Ca3AgSn2 (space group P4/mmm) / PBEsol / minimum optical phonon frequency ω_min at the Γ point (imaginary modes negative): 58.83 cm⁻¹
LaIr2B2N (space group Fmmm) / HSE06 / calculated band gap: 0.00 eV
Ta3PtN (space group Pm-3m), in the V3PtN lattice / rVV10 / density of states N(E) averaged over approximately EF ± 0.2 eV: 0.599 states/eV per atom
AgSn4 (space group I4/mmm) / HSE06 (remark: doubtful) / density of states N(E) averaged over approximately EF ± 0.2 eV: 0.392 states/eV per atom
TiReS2Te2 (space group P3m1) / r2SCAN+D3(BJ)-ATM / density of states N(E) averaged over approximately EF ± 0.2 eV: 0.739 states/eV per atom
Ti5NbC3 (space group P31m) / TPSS / density of states N(E) averaged over approximately EF ± 0.2 eV: 0.871 states/eV per atom
Au2AgZn (space group P4/mmm) / PET-OMat-S (machine-learned potential) (remark: without LO-TO splitting) / highest phonon wavenumber at q = 0 (without LO–TO splitting): 160 cm⁻¹
B2Al2PAs3 (space group Cm) / PBEsol / cell volume per atom: 17.5 Å^3/atom
GeSi2 (space group I-4m2), -2% equibiaxial strain in (001) / PBEsol / cell volume per atom: 20.3 Å^3/atom
WRhO4 (space group Cmmm) / AM05 (remark: doubtful: it includes the strain energy of another functional's geometry) / formation energy: -1.54 eV/atom
Al2CoRh3Ni2 (space group Fmmm) / AM05+SOC / net magnetization: 0.27 μB/atom
blue gold (AuIn2), uniaxial [111] strain of +1.6%, laterally clamped / MS1 / density of states N(E) averaged over approximately EF ± 0.2 eV: 0.336 states/eV per atom / Fermi-surface average of vF: 11.67 10⁵ m/s / elastic strain energy: 0.839 meV/atom / σ_uniaxial (tensile > 0): 1.343 GPa
Mn4Co3Ni (space group P4/mmm) / r²SCAN / a: 2.859 Å / lattice parameter c: 11.46 Å / calculated density: 8.072 g/cm³ / avg. NN distance rNN: 2.472 Å
RbAg2AuS2 (space group C2/m) / r2SCAN+rVV10 / formation energy: -0.52 eV/atom
Ga3AlSbAs3 (space group P3m1) / GFN1-xTB (tight binding) / C44: 20.07 GPa / Hill-averaged Poisson ratio: 0.304 / calculated Vickers hardness (empirical relation): 3.924 GPa / vL (polycrystal): 4.333 km s⁻¹ / aggregate shear-wave velocity VS: 2.300 km s⁻¹ / elastic Debye temperature θD: 263.0 K
Ti2MoRu (space group Fm-3m) / PET-OMAD-S (machine-learned potential) / formation energy: -0.39 eV/atom